Simulation summary

Compound, Symmetry, Method, Result
In2CeRbBr6, R3, r²SCAN+U, minimum Ce–Br interatomic distance 2.91 Å; minimum In–Br interatomic distance 3.22 Å; minimum Rb–Br interatomic distance 3.37 Å
SnRhV6, Pm-3, DFT-r2SCAN, closest V–V contact distance 2.32 Å; minimum V–Rh interatomic distance 2.69 Å; minimum V–Sn interatomic distance 2.74 Å
La6Sb3Se2S, C2/m, r²SCAN+rVV10, minimum La–S interatomic distance 3.03 Å; minimum La–Se interatomic distance 3.10 Å; minimum La–Sb interatomic distance 3.17 Å
CuAuAl2Te4, Pmn21, r²SCAN+rVV10, minimum Cu–Te interatomic distance 2.55 Å; minimum Al–Te interatomic distance 2.61 Å; minimum Au–Te interatomic distance 2.68 Å
In3AgPd2Y3, P-62m, DFT-r2SCAN, minimum Ag–In interatomic distance 2.82 Å; minimum Pd–In interatomic distance 2.89 Å; minimum Y–Pd interatomic distance 3.03 Å
NpMgCsTe3, Cmcm, r²SCAN+rVV10, minimum Mg–Te interatomic distance 2.76 Å; minimum Np–Te interatomic distance 3.18 Å; minimum Cs–Te interatomic distance 3.82 Å
BiAu3Mg4, R-3m, DFT-r2SCAN, minimum Mg–Au interatomic distance 2.73 Å; minimum Mg–Bi interatomic distance 3.06 Å
C8H10F2N6O3, P-1, r²SCAN+rVV10, minimum H–O interatomic distance 0.98 Å; minimum H–N interatomic distance 1.02 Å; minimum C–H interatomic distance 1.08 Å; minimum C–O interatomic distance 1.24 Å; minimum C–N interatomic distance 1.32 Å; minimum C–F interatomic distance 1.34 Å